Task: estimate the r2SCAN meta-GGA result for ScTiHf2Pd12 (I4/mmm) (under uniaxial strain of -1.5% in the [100] direction).
Answer: c 15.93 Å, ρ 11.65 g cm⁻³, mean nearest-neighbor separation 2.745 Å, shortest Hf–neighbor distance in the first coordination shell 2.757 Å, longest Hf bond length in the first coordination shell 2.817 Å and mean lateral strain ε_lat 0.428 %

Q: What does r2SCAN meta-GGA give for Ti (R-3m) (-1.6% uniaxial strain along [1-100])?
A: The c is 21.13 Å, the ρ is 4.607 g cm⁻³, the mean nearest-neighbor separation is 2.869 Å, the shortest Ti–neighbor distance in the first coordination shell is 2.869 Å, the longest Ti bond length in the first coordination shell is 2.947 Å and the mean lateral strain ε_lat is 0.483 %.
In experiments on unstrained Ti (α, hexagonal close-packed, P63/mmc), the density is 4.51 g/cm³ (298 K).

Task: estimate the DFT (PBEsol) result for Sc3Fe2Cu (P4/mmm) (remark: doubtful).
Answer: c 9.450 Å

Q: What does r2SCAN meta-GGA give for Ta8Ru (I4/mmm) ((100) in-plane biaxial strain of -3%)?
A: The c is 3.151 Å, the ρ is 16.77 g cm⁻³, the mean nearest-neighbor separation is 2.785 Å, the shortest Ta–neighbor distance in the first coordination shell is 2.766 Å, the longest Ta bond length in the first coordination shell is 3.447 Å and the strain along the (100) plane normal is 3.512 %.

Q: What does r2SCAN meta-GGA give for MoNi4 (I4/m) (under uniaxial strain of -0.75% in the [110] direction)?
A: The c is 3.536 Å, the ρ is 9.703 g cm⁻³, the mean nearest-neighbor separation is 2.503 Å, the shortest Mo–neighbor distance in the first coordination shell is 2.514 Å, the longest Mo bond length in the first coordination shell is 2.537 Å and the mean lateral strain ε_lat is 0.267 %.
Measurements on unstrained MoNi4 (D1a, I4/m) find a = 5.73, c = 3.57 Å.

Task: estimate the DFT (PBEsol) result for ordered NiGe0.5Si0.5 (P4/nmm) ((001) in-plane biaxial strain of +3%).
Answer: c 9.341 Å, ρ 7.219 g cm⁻³, mean nearest-neighbor separation 2.286 Å, shortest Ge–neighbor distance in the first coordination shell 2.342 Å, longest Ge bond length in the first coordination shell 2.797 Å and strain along the (001) plane normal -2.036 %

Task: estimate the r2SCAN meta-GGA result for NiAu3In (I4mm) ((100) in-plane biaxial strain of +2%).
Answer: c 17.60 Å, ρ 14.96 g cm⁻³, mean nearest-neighbor separation 2.758 Å, shortest Au–neighbor distance in the first coordination shell 2.636 Å, longest Au bond length in the first coordination shell 3.362 Å and strain along the (100) plane normal -3.522 %

Task: estimate the r2SCAN meta-GGA result for Sc4Zr2Al2SiC (I4/mmm) (under uniaxial strain of -2.4% in the [100] direction).
Answer: c 9.547 Å, ρ 3.649 g cm⁻³, mean nearest-neighbor separation 2.445 Å, shortest Sc–neighbor distance in the first coordination shell 2.197 Å, longest Sc bond length in the first coordination shell 2.468 Å and mean lateral strain ε_lat 0.660 %

Task: estimate the r2SCAN meta-GGA result for CaNi2Ga (P6_3/mmc) (remark: doubtful).
Answer: c 9.778 Å

Q: What does r2SCAN meta-GGA give for Mo2Ge (P-31m) (remark: doubtful)?
A: The c is 5.720 Å.

Q: What does r2SCAN meta-GGA give for BaCo2Si (Pmmn) (remark: doubtful: two programs disagree under PBEsol)?
A: The c is 6.003 Å.

Q: What does r2SCAN meta-GGA give for Zr2Ni12Si7 (P-3) ((11-20) in-plane biaxial strain of -2.4%)?
A: The c is 3.460 Å, the ρ is 7.183 g cm⁻³, the mean nearest-neighbor separation is 2.296 Å, the shortest Ni–neighbor distance in the first coordination shell is 2.219 Å, the longest Ni bond length in the first coordination shell is 2.760 Å and the strain along the (11-20) plane normal is 2.449 %.